We ran r2SCAN on Rb$_{4}$IrO$_{5}$ (I4, No. 79) and found that its electron effective mass is 2.90 m_0.
We ran r2SCAN on Mg$_{4}$IrIn$_{3}$ (P4/mmm, No. 123) and found that its total DOS at the Fermi energy calculated with SOC is 0.36 per eV per atom.
We ran r2SCAN on NaLi$_{2}$SbCl$_{6}$ (R3, No. 146) and found that its formation energy relative to the convex hull is 28 meV/atom, its cohesive energy is 3.09 eV atom⁻¹, its density is 2.65 g/cm3 and its formation energy per atom including spin-orbit coupling is -1.632 eV atom⁻¹.
We ran r2SCAN on LaFeAl$_{3}$ (Pm$\bar{3}$m, No. 221) and found that its wavelength of the reflectance dip is 420 nm and its reflectance at the local minimum of the reflection spectrum is 43 %.
When CaHfNi$_{2}$Al$_{4}$ (Amm2, No. 38) is calculated with r2SCAN, the imaginary dielectric function ε$_{2}$ (interband only) at 3 eV is 13 and the imaginary dielectric function ε$_{2}$ (interband only) at 5 eV is 8.9.
We ran r2SCAN on Y5As4S (I4/m) and found that its formation energy is -1.95 eV atom⁻¹.
When TiAuGa (P6$_{3}$/mmc, No. 194) is calculated with r2SCAN, the titanium 3d density of states at the Fermi energy per eV per titanium atom is 1.24, the gold 5d density of states at the Fermi energy per eV per gold atom is 0.11, the gallium 4s density of states at the Fermi energy per eV per gallium atom is 0.008 and the gallium 4p density of states at the Fermi energy per eV per gallium atom is 0.18.
We ran r2SCAN on Ti4ZnAlN2 (P-6m2) and found that its N 2p PDOS per atom integrated over occupied states is 4.1 and its E$_{F}$-referenced center of mass of the occupied N 2p partial DOS is -5.54 eV.
When LaPrO2Br2 (P4mm) is calculated with r²SCAN+rVV10, the shortest La–O bond length is 2.38 Å, the shortest Pr–O bond length is 2.38 Å, the shortest Pr–Br bond length is 3.26 Å and the shortest La–Br bond length is 3.29 Å.
When Zr$_{2}$CrRh (P4/mmm, No. 123) is calculated with r2SCAN, the bare Drude plasma energy is 2.95 eV, the minimum Drude plasma frequency over polarization directions is 1.65 eV, the lowest plasmon excitation energy is 11.52 eV, the −ε′/ε″ (633 nm) is 0.21, the solar absorptance α$_{s}$ (opaque) is 40 % and the light transmittance τ$_{v}$ of a 10 nm layer is 24 %.
When C$_{8}$H$_{10}$N$_{8}$O$_{4}$Zn$_{2}$ (C2/c, No. 15) is calculated with r²SCAN+rVV10 shifted to the HSE06 gap, the static refractive index n(0) is 1.57, the high-frequency dielectric constant is 2.45, the RI at 589 nm is 1.59, the optical birefringence (λ → ∞) is 0.142, the optical anisotropy Δn (589 nm) is 0.151 and the V-number is 40.
When NbV$_{5}$Cr$_{6}$ (Immm, No. 71) is calculated with r2SCAN, the Nb local moment is -0.32 μB.